Task: estimate the r²SCAN on r²SCAN+rVV10 geometries result for an antipolar Pbca HfO$_{2}$ (100) slab in vacuum (6 cation layers) (indices based on a 10.0 × 5.2 × 5.0 Å unit cell, F substituted for 1 O per 26 Å² on each face, 2 F per O removed) (remark: not checked against measurements; the bare film is only metastable).
Answer: reaction energy relative to the bare film per O replaced by 2 F, consuming HF and releasing H$_{2}$O (negative if favorable) -2.717 eV

Q: What does LDA on r²SCAN+rVV10 geometries give for a vacuum-separated Hf$_{0.5}$Zr$_{0.5}$O$_{2}$ (011) slab containing 8 cation planes and constructed from the non-centrosymmetric orthorhombic structure (space group Pca2_1) (c as the polar axis, Hf layers alternating with Zr layers, 37 Å² surface cell with 3 H$_{2}$O added to each side and 1 H⁺ removed from the positive side and placed on the negative side) (remark: not checked against measurements; the bare film is only metastable)?
A: The ΔE per cell for H$_{2}$O uptake by the bare film (ΔE < 0 is favorable) is -11.182 eV.

Q: What does one-shot HSE06 on r²SCAN+rVV10 orbitals and geometries give for a vacuum-separated ZrO$_{2}$ (100) slab containing 6 cation planes and constructed from the non-centrosymmetric orthorhombic structure (space group Pca2_1) (polar c axis, 2 O replaced with F (2 F per O) on each face of a 26 Å² surface cell) (remark: not checked against measurements; the bare film is only metastable)?
A: The reaction energy relative to the bare film per O replaced by 2 F, consuming HF and releasing H$_{2}$O (negative if favorable) is -1.985 eV and the IP − IP_bare (each from the bulk valence band edge and averaged over both faces) is 1.59 eV.